Computed values

| Compound | Symmetry | Case | Functional | Remark | Result |
|---|---|---|---|---|---|
| CH2C(O)O on Rh(100) | - | - | rev-vdW-DF2 | - | net atoms-in-molecules (AIM) charge of the adsorbate -0.77 e; change in work function due to adsorption of one adsorbate per 1.16 nm² -0.06 eV; highest harmonic wavenumber of the adsorbate 3097 cm^-1 |
| Ni at the (20-21)[1-210] symmetric tilt grain boundary in hcp Ru | - | one solute atom per 0.72 nm² | DFT (r2SCAN) | this method missed its lab check | energy change on moving the solute from a substitutional site in bulk Ru to the most stable segregation site -0.41 eV |
| Al(C2H5)3I(ads) → Al(C2H5)3(ads) + I(ads) on Al/Cu-terminated η2-CuAl(001) in the b < c < a axis setting | - | - | harmonic transition-state theory on RPBE//rev-vdW-DF2 | only an estimate, as no saddle converged | log10 of the forward rate coefficient in s⁻¹ at 200 °C 8.5; log10 of the forward rate coefficient in s⁻¹ at 300 °C 9.3; log10 of the forward rate coefficient in s⁻¹ at 400 °C 9.9; log₁₀(k_−1/s⁻¹), reverse step, per site with θ = 1 for each reacting adsorbate, T = 300 °C 7.8 |
| iPrOH adsorbed on bare GaAs(110) | - | associative (non-dissociative) adsorption at 0.74 nm⁻² | r2SCAN+rVV10 | - | net QTAIM charge of the adsorbate 0.01 e; vacuum energy level shift on adsorption -0.68 eV |
| prereaction complex for the insertion MoO2Cl2(g) + GeH2(g) → MoO2(GeH2Cl)Cl(g) | - | spin singlet | PBE0-D3(BJ)//ωB97X-D3(BJ) | not checked against measurements | H(298 K) − ΣH(free reactants, 298 K) -96.4 kJ mol⁻¹ |
| half a monolayer of O in threefold-hollow sites on Mo(110), 2×1 | - | band of the symmetric C-H stretch of CH3 bonded to Si (3 modes per cell) at the reacting site after the step SiMe3(NMe2) → SiMe3* + NMe2*, cell area 1.1 nm² | rev-vdW-DF2 | such values missed their lab check in r2SCAN+rVV10; the product may have lower forms | harmonic freq. (intensity-weighted avg.) 2930 cm^-1 |
| amorphous indium-zinc oxide (1:3 In:Zn) | - | O atom (bonded to 3 Zn; 3.50 Å from the defect) at an O vacancy with one H 3.7 Å away (charge -1; as H on metal; the missing O was bonded to 4 Zn; the metals nearest to the vacant site are Zn at 1.3 Å, Zn at 1.7 Å, Zn at 1.7 Å, Zn at 2.8 Å and In at 3.3 Å) | HSE06 on r2SCAN geometries | such values missed their lab check; a learned potential made the glass; it may ionize in a larger cell; metals trap two of the electrons, and in HSE06 such forms are almost never as stable as charge +1; includes a lasting rearrangement of the glass | C_Q(¹⁷O) 4.57 MHz |
| tetragonal TiTaN2 | I41/amd | Zn dopant on a N site, ordered alloy | PBEsol on r2SCAN geometries | not checked against measurements | E_sol(Zn) vs. bulk Zn and N2 6.78 eV |